{"compound": "a free-standing (010) film of 4 cation layers cut from monoclinic (P21/c) HfO2", "system": "bare", "method": "HSE06 on r²SCAN+rVV10 geometries", "remark": "not checked against measurements; it may have no barrier to the lower form; only metastable", "specific surface energy (mean of both faces) [J/m2]": 2.0, "energy with respect to the bulk monoclinic (P21/c) phase [meV per cation]": 833.8, "magnitude of the vacuum-level step across the film [eV]": 0.01}
{"compound": "freestanding (110)-oriented tetragonal ZrO2 (P42/nmc) thin film with a thickness of 6 cation layers", "system": "top and bottom surfaces each with 1 H2O added per 26 Å², Miller indices of the 3.6 × 3.6 × 5.2 Å cell", "method": "one-shot HSE06 on r²SCAN+rVV10 orbitals and geometries", "remark": "the same calculation in r2SCAN+rVV10 missed its lab check; it may have no barrier to the lower form; only metastable", "specific surface energy (mean of both faces, relative to the crystal and free H2O at 0 K) [J/m2]": 0.8, "E_ads per H2O on the clean slab (negative if exothermic) [eV]": -1.651}